r2SCAN meta-GGA gives orthorhombic Nb2SnF11 (Ibam) a magnetic moment of 0.07 μB per atom.
r2SCAN meta-GGA predicts that tetragonal GaPd2Hf2Sb (I-42d) has an electrons per atom (filled shells, Ga 4p) of 2.6, a band centre from the valence band top (filled shells, Ga 4p) of -2.11 eV, an electrons per atom (filled shells, Sb 5s) of 1.5, a band centre from the valence band top (filled shells, Sb 5s) of -10.29 eV, an electrons per atom (filled shells, Sb 5p) of 3.7 and a band centre from the valence band top (filled shells, Sb 5p) of -3.67 eV.